{"formula": "Li₂CdGeO₄", "sg": "Pmn2₁, #31", "case": "substitutional bismuth impurity at the germanium site (BiGe), 1 of 4 replaced", "xc": "DFT-HSE06", "calculated widest gap near the Fermi level [eV]": 1.540, "calculated gap between filled and empty levels [eV]": 1.131, "net spin moment of the cell [μB]": 1, "largest spin moment on one atom [μB]": 0.208}
{"formula": "Ba2Au4ZnGe3", "sg": "P-4m2", "case": "neutral Zn-on-Au antisite (site 2 of 3), 30-atom cell", "xc": "DFT-r2SCAN", "density of states within about 0.4 eV of the Fermi level [states/eV per atom]": 0.399}